First-principles data

Within PBEsol, the Cr(Ga) defect in β-gallia (space group #12) (octahedral Ga site, charge state +1, 2 unpaired electrons) (remark: its small supercell probably lowers the symmetry) is found to have a distance from Cr to O (the nearest O) of 1.85 Å, a distance from Cr to O (the 2nd to 3rd nearest O) of 1.87 Å, a distance from Cr to O (the 4th nearest O) of 1.97 Å and a distance from Cr to O (the 5th to 6th nearest O) of 2.02 Å.